DFT results

As measured, undoped CdSe (hexagonal, P63mc) has a band gap of 1.7 eV. Within r2SCAN+D3(BJ)-ATM, Sb substituting for Cd in wurtzite CdSe (space group P63mc) (1 in 18) is found to have a calculated largest E_g near the Fermi energy of 0.942 eV and a calculated HOMO-LUMO energy gap ΔE_HL of 0.000 eV. Within HSEsol+SOC, a 2D slab of InGa2Te3 (space group Cm, no. 8) (layer count 1) is found to have a calculated lowest direct band-gap energy E_dir of 1.970 eV.